Computed values

Task: estimate the DFT (r2SCAN) result for a (2 1 0)-oriented surface of ScTiP (Pnma).
Answer: work function Φ 3.56 eV

Task: estimate the r²SCAN+rVV10 result for CaSn4Te5 (I4/mmm).
Answer: heat of formation -0.60 eV atom⁻¹

Q: What does DFT (r2SCAN) give for Sc6FeAs2 (P-62m)?
A: The net spin moment is 0.06 μ_B/atom.

Q: What does the study of doping limits (r²SCAN, against HSE06's band edges) give for Ge2ON2 (Cmc21)?
A: The n-type doping limit (E_CBM − EF) is 0.05 eV and the p-type Fermi-level pinning energy above the valence-band maximum is 1.77 eV.

Task: estimate the r²SCAN+rVV10 result for MgZn4S5 (P3m1) (remark: no self-trapped carrier was found).
Answer: hole self-trapping energy 0.00 eV

Task: estimate the r²SCAN+rVV10 result for TaVC (P3m1).
Answer: bulk modulus K 255 GPa

Q: What does r²SCAN+rVV10 give for a (1 0 0)-oriented surface of RhSbAs (P21/c)?
A: The E_surf is 1.30 J m-2.

Task: estimate the r²SCAN+rVV10 result for CuMgO2 (Cmme).
Answer: density 5.33 g/cm3, decomposition energy (negative if stable) 32 meV per atom and cohesive energy Ec 4.79 eV atom⁻¹

Task: estimate the DFT (r2SCAN) result for Co5Ni4 (I4/mmm).
Answer: largest local moment 1.97 Bohr magnetons, magnetisation μ0M 1.44 T, magnitude of the spin polarisation of the Fermi-level density of states 70 % and ferromagnetic stabilization energy relative to the lowest competing magnetic order 109 meV per magnetic atom

Task: estimate the r²SCAN+rVV10 result for Ag2GeTe2Se (Cmc21).
Answer: G 13 GPa and Young modulus 35 GPa

Q: What does DFT (r2SCAN) give for WBe8Ge7As16 (I-4) (remark: the magnetic order is undecided)?
A: The net spin moment is 0.06 μ_B/atom.

Q: What does DFT (r2SCAN) give for Ni2PtB (Cmcm)?
A: The density is 12.86 g/cm3, the decomposition energy (negative if stable) is 13 meV per atom, the cohesive energy Ec is 5.54 eV atom⁻¹ and the D(EF) is 0.48 per eV per atom.

Q: What does r²SCAN+rVV10 give for Li2HgSnTe4 (I-42m) (remark: with most of the surface rearranged)?
A: The elongation of the equilibrium crystal shape is 1.09, the flatness of the Wulff construction is 1, the percentage of total facet area from the dominant form in the equilibrium morphology is 84 %, the area-weighted mean surface energy from the Wulff construction is 0.33 J m-2, the E_form (5 nm NP) is -0.463 eV atom⁻¹ and the Wulff crystal sphericity is 0.89.

Q: What does hybrid DFT (HSE06) give for NaInSi2O6 (C2/c)?
A: The calculated Eg is 5.60 eV.

Task: estimate the RPBE result for a (1 1 0)-oriented surface of Fe5Co4 (I4/mmm) (slab: large).
Answer: oxygen adsorption energy calculated with the RPBE functional -0.416 eV

Task: estimate the DFT (r2SCAN) result for Sr3CrN4 (Pbca).
Answer: G 36 GPa and Young modulus 93 GPa

Task: estimate the r²SCAN+rVV10 result for the (101) surface of Sc2Si2O7 (P21/m).
Answer: E_surf 1.28 J m-2

Q: What does r²SCAN+rVV10 give for NiGeSb (Pbca)?
A: The G is 69 GPa and the Young modulus is 172 GPa.

Q: What does DFT (r2SCAN) give for Ga8SnSi7O28 (P1)?
A: The net spin moment is 0.00 μ_B/atom.

Task: estimate the r²SCAN+rVV10 result for the (101) surface of Sr2Pd2Sb (C2/c).
Answer: work function Φ 3.32 eV

Q: What does DFT (r2SCAN) give for Sc7GeS5 (Cmcm)?
A: The cell volume per atom is 18.6 Å3/atom.

Q: What does DFT (r2SCAN) give for Au2TeS (Cm)?
A: The heat of formation is -0.10 eV atom⁻¹.

Task: estimate the DFT (r2SCAN) result for Hf3Ir (I-42m) (remark: the magnetic order is undecided).
Answer: largest local moment 0.09 Bohr magnetons, magnetisation μ0M 0.03 T, magnitude of the spin polarisation of the Fermi-level density of states 6 % and ferromagnetic stabilization energy relative to the lowest competing magnetic order 3 meV per magnetic atom

Q: What does r²SCAN+rVV10 give for the (100) surface of B2 RhGa (Pm-3m)?
A: The work function Φ is 4.44 eV.